Calculated properties

Calculations on migration of the copper interstitial in NbN (P6̄m2) with r2SCAN meta-GGA (remark: not checked against measurements) yield a migration barrier (within the (001) plane) of 4.20 eV, a upper bound on the migration barrier (in all three dimensions) of 4.47 eV and a solution energy at the highest saddle (against bulk Cu) of 11.12 eV. Calculations on Zn migration by the interstitial mechanism in HfZrO4 (Pc) (an ordered alloy, path: the lowest for long-range travel along one line, charge +2) with r2SCAN meta-GGA (remark: not checked against measurements) yield a migration barrier of 1.65 eV.